Simulation summary

Formula, Space group, System, Functional, Remark, Result
"Si(100)-(2×1), with one F on each dimer atom", -, "etch step (*Si)2(*SiF)SiF + ClF(g) → (*Si)(*SiF)SiF2 + *SiCl (ClF breaking the Si-Si back bond), 1.18 nm² cell", r²SCAN+rVV10, -, difference in outward supercell dipole between the transition state and the starting surface (TS minus surface) -0.05 e Å; Hirshfeld charge of the reacting F in the TS -0.10 e; Hirshfeld charge of the reacting Cl in the TS 0.04 e; change in surface-normal dipole per cell with products adsorbed vs. the pre-reaction surface (outward positive) -0.04 e Å
gas-phase reaction Zr(CF3)(OMe)3 → Zr(CF3)(OMe)2 + OMe, -, -, ωB97M(2)//PBE0-D3(BJ), "not checked against measurements; a species has a lower, rearranged form", bond strength as the dissociation enthalpy at T = 298 K 479.0 kJ/mol
hexagonal gallium nitride, -, "defect pair of a substitutional As impurity at the N site and a substitutional P impurity at the N site, charge +2, C1 symmetry, local vibrational mode: the 2nd highest of 2, in a phonon gap", RPBE at r²SCAN's lattice, "its lab check passed, but had no case like this", ω_harm 443 cm^-1
V_O in amorphous In-Ga-O (In:Ga = 1:1 at. ratio), -, site mean, DD-PBE0, "a learned potential made the glass; not checked against measurements; some of its traps are shallow in r2SCAN, and may ionise in a larger cell", "trap depth E_c − E_t (2+/0) 0.12 eV; E_c − E(+2/0), both charge states taken after any downhill hop 0.06 eV; +2/0 transition level below the conduction band, with both charges kept at one site 0.41 eV"
H3PO4 attack on a Si(OH)3-N(CH3)2 cluster representing SiCN with Si–N bond rupture in aqueous medium, -, "3 additional explicit water molecules, 1 M etchant, associative mechanism", ωB97M-V/C-PCM//B3LYP-D4, this method missed its lab check; ωB97M-V's Si-N barriers are far below those from measured etch rates, "Gibbs free energy barrier at 25 °C (largest rise from the reactants or any preceding minimum) 25.8 kJ/mol; log₁₀(k_TST/s⁻¹) per bond (25 °C, [etchant] = 1 M) 8.3"
CH3O adsorbed on F-precovered Mo(110) with 10.7 F atoms per nm², -, lateral cell area: 1.12 nm², rev-vdW-DF2, the layer has a lower arrangement that the search missed, net adsorbate charge (Bader partitioning of the electron density) -0.47 e; adsorption-induced work function change -0.38 eV; ω_max of the adsorbate (harmonic) 3088 cm^-1
H⁻ + PH⁺ ion-pair channel of gas-phase PH2 under electron impact, -, -, CCSD(T)//ωB97X-D3(BJ), not checked against measurements, thermodynamic threshold (T = 0 K) 12.65 eV
amorphous indium gallium zinc oxide with an atomic ratio of In:Ga:Zn = 2:1:1, -, "In atom (bonded to 6 O at 2.05 to 2.31 Å), quenched sample no. 7, free of defects", r²SCAN with semicore states, "such values missed their lab check, which had only other elements; a learned potential made the glass", ¹¹⁵In C_Q -299 MHz
beta-silicon carbide, -, "defect pair of a substitutional N impurity at the C site and a Si monovacancy, 3C polytype, charge 0, spin 3/2, about C3v symmetry, nucleus: Si with 4 C at 1.84 to 1.90 Å, 1.84 Å from the atom with the most spin, mean of 3 alike", HSE06 hybrid DFT, a state with opposed spins is lower; not HSE06's ground state, local spin population from Voronoi analysis 0.011 electrons; site-projected net spin of s character (PAW sphere) -0.004 electrons; p contribution to the site's PAW-sphere spin magnetisation -0.008 electrons; d-orbital spin population in the atom's PAW sphere 0.012 electrons
"Y+V co-substituted ZrO2 with the tetragonal P42/nmc structure (cation-site fractions: 9.38% Y, 9.38% V)", -, "zero stress, one Zr26Y3V3O64 special quasirandom structure (SQS)", HSE06 hybrid DFT, not checked against measurements, shortest pseudocubic lattice parameter 5.094 angstrom; intermediate pseudocubic lattice parameter 5.121 angstrom; maximum pseudocubic lattice parameter 5.207 angstrom
TaN (tantalum nitride), P-6m2, "interstitial O, most stable position, O coordination: 3 Ta + 6 N, O source: O2(g)", PBEsol on rescaled r²SCAN geometries, not checked against measurements, heat of solution without zero-point correction 0.33 eV; solution energy E_sol with r²SCAN ZPE 0.42 eV
gaseous tetrakis(tert-butoxo)zirconium (Zr(OtBu)4), -, "C atom (bonded to 3 H and C; one of 12 alike), isolated, in vacuum", r²SCAN on r²SCAN+rVV10 geometries, -, "Bader effective charge of carbon in the ground state 0.08 e; C Bader charge (core-hole state, incl. hole charge) -1.09 e"